According to r2SCAN ΔSCF on r2SCAN+rVV10 geometries, a C atom (in C10H24N3O3W; bonded to 3 H and N) of the adsorbed product of the step O-W(NtBu)2(NMe2)* + O3 → O-W(NtBu)2(NMeCH2-OOOH)* (earlier: W(NtBu)2(NMe2)2 binds at O-H and loses NMe2 as HNMe2) on OH-terminated α-cristobalite SiO2(101) bearing 4.9 single Si–OH groups per square nanometer (0.61 nm⁻² coverage) (remark: not checked against measurements; the product may have lower forms) has a C 1s core-electron binding-energy shift compared with C bonded to 3 H and N in isolated gas-phase W(NtBu)2(NMe2)2 of 0.38 eV, an initial-state part of the C 1s shift (relative to C bonded to 3 H and N in gaseous W(NtBu)2(NMe2)2) of 1.01 eV and a final-state (screening) part of the C 1s shift (relative to C bonded to 3 H and N in gaseous W(NtBu)2(NMe2)2) of -0.63 eV.